Simulation summary

Crystal	Symmetry	Functional	Remark	Energy relative to the composition-weighted average of Sn₂Si₄C₃Ge₃ and Pb₂Si₄C₃Ge₃ in their Cm forms [meV atom⁻¹]
SnPbSi₄C₃Ge₃	Cm	r2SCAN+D3(BJ)	doubtful: it includes the strain energy of another functional's geometry	51.85